Computed values

r2SCAN+rVV10 with HSE06 band edges gives Si_{Mo} in 2H-MoS2 (under the most favourable growth conditions for the dopant, Δμ_Si = -0.26 eV and Δμ_Mo = -0.98 eV relative to the elemental phases) (remark: not checked against measurements) an E_form at the VBM (q = 0) of 3.51 eV, an E_form at the VBM (q = -1) of 3.97 eV, an E_form at the VBM (q = -2) of 4.79 eV and a formation energy with the Fermi level at midgap of 3.23 eV.

r2SCAN+rVV10 gives a C atom (bonded to 3 H and N; one of 4 alike) of intact adsorbed SiH2(NMe2)2 on uncovered (111) face of CoSi2 with a terminal silicon–cobalt–silicon trilayer (adsorbed at an areal density of 0.91/nm²) (remark: partly dissociated, with a bond stretched by over 18%) an internuclear distance of the carbon-hydrogen bond of 1.09 Å, an internuclear distance of the carbon-nitrogen bond of 1.47 Å and a z coordinate relative to the highest non-hydrogen atom of the slab without adsorbate of 2.5 Å.

RPBE predicts that NiAs-type RhTe (remark: not checked against measurements) has an a-axis Drude plasma energy squared of 27.7 eV² and a c-axis Drude plasma energy squared of 42.1 eV².

transition-state theory on RPBE with r2SCAN+rVV10's prefactor predicts that one adsorbed Ag atom at a B-type step (triangular, {111}-like step face) on Ag(111) (remark: the same calculation in r2SCAN+rVV10 missed its lab check on barriers) has a per-path rate constant for interlayer hopping down the step at 25 °C of 8.6e+07 s⁻¹, a per-path rate constant for interlayer hopping down the step at 100 °C of 6e+08 s⁻¹, a per-path rate constant for interlayer hopping down the step at 250 °C of 5.6e+09 s⁻¹ and a per-path rate constant for interlayer hopping down the step at 400 °C of 1.9e+10 s⁻¹.

transition-state theory on r2SCAN+rVV10 predicts that the reaction Hf(NEtMe)4 → C12H31HfN4* + H* (by C-H scission; Hf(NEtMe)4 = tetrakis(ethylmethylamido)hafnium) at a full inhibitor layer of butanethiol (bound by BuSH → C4H9S* + ½ H2; 6.1 per nm²), less one molecule per cell, on clean Cu(111) (supercell area 1.48 nm², p_gas = 10 Pa) (remark: not checked against measurements; an unconfirmed saddle; with estimated vibrations) has an Arrhenius Ea of the reaction from the adsorbed state at 250 °C of 2.27 eV, a log10 of the first-order pre-exponential factor for reaction of the adsorbed species in s⁻¹ at 250 °C of 12.4, a decadic logarithm of the rate coefficient in s⁻¹ for reaction out of the adsorbed state at 250 °C of -9.4 and a log10 of the reaction probability per surface collision at 250 °C of -24.4.

CCSD(T)//ωB97X-D3(BJ) predicts that the gas-phase dissociative ionization e⁻ + SnH2(OMe) → SnH2⁺ (as loosely held pieces) + OCH3 + 2 e⁻ (remark: not checked against measurements) has a thermodynamic threshold (T = 0 K) of 9.95 eV.

r²SCAN gives Al substituted for W at the (211) twin boundary of C11b-type WSi2 (replacing the most tightly squeezed tungsten atom, one solute atom for every 0.85 nm²) (remark: not checked against measurements) a segregation energy relative to a substitutional site in bulk WSi2 (negative = favorable segregation) of -0.87 eV.

r2SCAN+rVV10 predicts that a loss peak (mostly the O-H stretch of hydrogen-bonded OH bonded to Si) in the infrared difference spectrum (after less before, reacting groups only, field normal to the surface, 20 cm-1 line width) of the step O-H* + O-HfCl3* → (O)2HfCl2* + HCl (earlier: HfCl4 binds at O-H and loses Cl as HCl) on amorphous SiO2 with 4.1 OH per nm² (1.5 nm² cell) (remark: such values missed their lab check in r2SCAN+rVV10; one small patch, and a learned potential made the glass; the product may have lower forms) has a ν̃_harm of 3529 1/cm.

rev-vdW-DF2 predicts that the reaction TiCpCl2* → TiCpCl* + Cl* on Al-terminated Al3Ti(110) has a Ti-Cl bond length in the transition state (breaking bond) of 3.31 Å, an imaginary frequency of the transition state (magnitude, rigid slab) of 88 1/cm, a net Bader charge of the adsorbate at the transition state of -0.90 e and an E_ZPE(TS) − E_ZPE(IS) of -0.02 eV.

DD-r2SCAN gives a H_{i}-V_{O} pair in zircon-type HfSiO4 (ground-state structure at each charge state q) (remark: not checked against measurements) a V_rel (q = -1, EF = VBM) of -1.4 Å³, an Ω_rel for q = -1 with EF at the conduction-band minimum of -5.3 Å³, a linear strain dependence of the formation energy under in-plane biaxial tension on (001), defect charge -1, Fermi level pinned at the valence band edge of 93 meV/%, a rate of change of the formation energy with uniaxial-stress tensile strain along [100], q = -1, Fermi energy at the valence band edge, lowest value over orientations of -15 meV/% and a max. dE_f/dε over orientations (uniaxial stress ∥ [100], tensile ε > 0, q = -1, EF = E_VBM) of 103 meV/%.

PBE0-D3(BJ)//ωB97X-D3(BJ) predicts that the gas-phase dissociative ionization e⁻ + tmeda → CH3NCH2CH2N(CH3)2 + CH3⁺ + 2 e⁻ (parent molecule: tetramethylethylenediamine) has a thermodynamic threshold (T = 0 K) of 13.12 eV.

r2SCAN+rVV10 gives a 180°-twisted (antiparallel) HfS2 bilayer whose stacking slides from AbC AcB to AbC BaC (P⊥ = 4 GPa, sites bottom → top, anions uppercase) (remark: this method missed its lab check) a domain wall width w_shear (FK model) of 2.95 nm.

HSE06 on r2SCAN geometries predicts that a Zn atom (bonded to 5 O; to 4 O without the defect; 3.70 Å from the defect) at an O vacancy (charge +2; the missing O was bonded to 1 In, 1 Ga and 2 Zn; nearest metals Zn at 1.6 Å, In at 2.3 Å, Zn at 2.3 Å, Ga at 2.7 Å and In at 3.4 Å) in melt-quenched amorphous InGaZnO4 (quench rate 270 K/ps) (remark: such values missed their lab check; a learned potential made the glass) has a C_Q(⁶⁷Zn) of -35.0 MHz.

ωB97M-V//ωB97X-D3(BJ) predicts that the gas-phase oxygen atom transfer reaction CuCl + N2O → CuOCl + N2 (remark: this method missed its lab check on activation energies) has a H(TS) − H(separated reactants) at 298 K for triplet step 2 of 2 of 139.3 kJ mol⁻¹.

r2SCAN+rVV10 gives Hf(OtBu)4 adsorbed on bare Mo(110) (adsorbed without dissociation, 0.65/nm²) a net QTAIM charge of the adsorbate of -0.76 e and an adsorbate-induced work function change of -1.63 eV.

rev-vdW-DF2 predicts that the reaction SiCl2OH* → SiCl2* + OH* on Si-terminated Mo3Si(110) has an O-Si bond length in the transition state (breaking bond) of 2.45 Å, an imaginary frequency of the transition state (magnitude, rigid slab) of 162 1/cm, a net Bader charge of the adsorbate at the transition state of -0.90 e and an E_ZPE(TS) − E_ZPE(IS) of -0.02 eV.

B3LYP-D4/C-PCM gives the second transition state in the aqueous oxidation of the Si-Si bond of SiH(OH)-SiH2 in the ring SiH(OH)(SiH2)3 (a cluster model of amorphous silicon) by peracetic acid (3 further explicit waters, etchant at 1 mol/L, multistep oxidation; at this point: Si-O forms, Si-Si breaks and O-O breaks) a Si–Si distance to the leaving group of 2.406 Å and an absolute value of the imaginary frequency of 270 1/cm.

r2SCAN-D4//ωB97X-D3(BJ) predicts that the gas-phase dissociative electron attachment e⁻ + Ru(EtCp)Me → Ru(EtCp)⁻ + CH3 (remark: not checked against measurements; a ground state's spin is unsure) has a thermodynamic threshold (T = 0 K) of 2.28 eV.

optB88-vdW//r2SCAN+rVV10 gives the reaction Ru(dmbd)(CO)2* + H2 → RuH(CO)2(dmbd·H)* on β-Si3N4(0001) with 6.0 OH and 6.0 NH per nm², carrying the product of Ru(dmbd)(CO)3 → Ru(dmbd)(CO)2* + CO (1.50 nm² supercell) (remark: not checked against measurements; the slab has a lower form) a ΔE_rxn (separated reactants → adsorbed products, surface annealed) of -0.52 eV.

r2SCAN-D4/SMD//B3LYP-D4 with 12 explicit outer waters gives the aqueous equilibrium [Cu(H2O)6]²⁺ + C6H4O2²⁻ ⇌ [Cu(C6H4O2)(H2O)2] + 4 H2O (ligand, in any protonation state: catecholate) (remark: the same calculation in ωB97M-V/SMD missed its lab check; the method's mean absolute error on like measurements is 1.9 log units; a ligand is largely a radical, so the oxidation state is only formal) a decadic logarithm of the complexation constant at 25 °C of 14.7.

B2GP-PLYP-D3(BJ)//ωB97X-D3(BJ) predicts that the gas-phase dissociative electron attachment e⁻ + ZnCl2(SMe2) → ZnCl(SMe2)⁻ (as loosely held pieces) + Cl (remark: not checked against measurements) has a thermodynamic threshold (T = 0 K) of 2.69 eV.

rev-vdW-DF2 gives an ordered monolayer of the phosphonic acid C11H23O3P (R-PO(OH)2 → RPO3H* + H*, R = undec-10-enyl, H* on a surface anion) on bare Cu2O(111) surface (3.23 × 10¹⁴ molecules/cm², 1 per cell) (remark: this kind of calculation missed its lab check; such tilts were far too large; a non-stoichiometric surface may be more stable; includes a rearrangement of the surface) a tail tilt angle θ from the surface normal of 52 deg.

transition-state theory on HSE06-D3(BJ)//r2SCAN+rVV10 predicts that the reaction [C4H9O3P]H* + MoF6 → [C4H9O3P]MoF5* + HF at a full inhibitor layer of butylphosphonic acid (bound by BuPO3H2 + OH* → PC4H10O3* + H2O; 5.4 per nm²), less one molecule per cell, on amorphous Al2O3 with 7.2 OH/nm² (supercell area 1.11 nm², p_gas = 10 Pa) (remark: not checked against measurements; from a constrained structure, not a true saddle; one patch of a glass that a learned potential made; the reference layer relaxed to a lower form; the slab has a lower form; with estimated vibrations) has an Arrhenius Ea of the reaction from the adsorbed state at 400 °C of 0.82 eV, a decadic logarithm of the rate coefficient in s⁻¹ for reaction out of the adsorbed state at 400 °C of 3.7 and a log10 of the reaction probability per surface collision at 400 °C of -6.0.

LAK on r2SCAN geometries predicts that an O atom (bonded to 2 In and 2 Ga; 2.94 Å from the defect) at an O vacancy holding two H (charge 0; as two H on metals; the missing O was bonded to 3 In and 1 Zn; nearest metals Zn at 2.1 Å, In at 2.2 Å, In at 2.3 Å, In at 2.5 Å and Zn at 3.1 Å) in amorphous In-Ga-Zn oxide (In:Ga:Zn = 4:2:3) (remark: such values missed their lab check; a learned potential made the glass) has a ¹⁷O quadrupole coupling constant (C_Q) of 3.52 MHz.

rev-vdW-DF2 predicts that Ta(CH3O)5(a) → Ta(CH3O)4(a) + CH3O(a) at the Si-terminated TaSi2(10-12) surface (remark: this method puts whole depositions too far uphill) has a ΔrE for separately adsorbed species of -0.77 eV.

scalar-relativistic LDA predicts that a pair of neutral Al and Ti atoms in vacuum (head-on approach along the lowest potential curve found, at the stated c.m. energy) (remark: not checked against measurements) has a r_min(E = 1 eV) of 1.780 Å, a r_min(E = 3 eV) of 1.643 Å, a r_min(E = 10 eV) of 1.414 Å, a r_min(E = 30 eV) of 1.176 Å, a r_min(E = 100 eV) of 0.914 Å and a r_min(E = 300 eV) of 0.646 Å.

r²SCAN gives a free-standing [2-1-10] nanowire (d = 1.54 nm) of WC in P-6m2 (wire stoichiometry W26C26, 52 atoms in the 1D unit cell) (remark: not checked against measurements; magnetic here, unlike the bulk, perhaps spuriously) an energy ΔE above the bulk crystalline phase (T = 0 K) of 0.734 eV per atom and a surface excess energy based on nominal area at 0 K of 4.33 J/m².

GGA-PBEsol gives an anatase TiO2 supercell of 12 formula units with 1 Ti replaced by Ca and 1 O vacancy (lowest in energy of the configurations sampled, Cm structure relaxed to zero stress, undistorted anatase axes a ≤ b) (remark: not checked against measurements; includes local shifts around the defects) a mean Ti polar displacement along the a axis of 0.011 Å, an average polar displacement of Ti along b of 0.000 Å, a mean polar displacement Δ_Ti along c of 0.009 Å and a polarization P from ionic displacements and formal charges of 1.8 μC/cm2.

B2GP-PLYP-D3(BJ)//ωB97X-D3(BJ) predicts that the removal of one fluorine atom from an isolated CFBrI2 molecule to leave CBrI2 (remark: not checked against measurements) has a 0 K bond dissociation energy of 4.19 eV.

ωB97M-V//PBE0-D3(BJ) gives the gas-phase reaction Hf(NMe2)3(StBu) → Hf(NMe2)3 + StBu (remark: not checked against measurements) a BDE at 298 K of 404.1 kJ mol⁻¹, a reaction free energy at 298 K and 1 bar of 348 kJ mol⁻¹, a reaction free energy at 500 K and 1 bar of 307 kJ mol⁻¹ and a reaction free energy at 700 K and 1 bar of 267 kJ mol⁻¹.

r2SCAN+SOC predicts that TiSnSb in Fddd (r2SCAN-relaxed structure, a < b < c) has a mean Fermi velocity vF of 4.58 ×10⁵ m/s.

scalar-relativistic r2SCAN predicts that a pair of neutral Cu and Re atoms in vacuum (lowest-lying state found, taken as positive with the positive pole at Re) has a dipole moment function μ(R) at R = 1.4 Å of 1.04 D, a dipole moment function μ(R) at R = 1.5 Å of 1.78 D, a dipole moment function μ(R) at R = 1.6 Å of 1.42 D, a dipole moment function μ(R) at R = 1.8 Å of 0.85 D, a dipole moment function μ(R) at R = 2 Å of 1.04 D and a dipole moment function μ(R) at R = 2.2 Å of 1.23 D.